Computed values

We ran ωB97X-D3(BJ) on the gas-phase ligand exchange RuCl4 + AlI3 → RuCl3I + AlClI2 and found that its bond distance d(Al–I) (reactant 2, reacting bond) is 2.43 angstrom, its Mayer bond index for the Al-I bond that reacts in the second reactant is 1.29 and its Hirshfeld (stockholder) charge of aluminum in the second reactant is 0.35 e.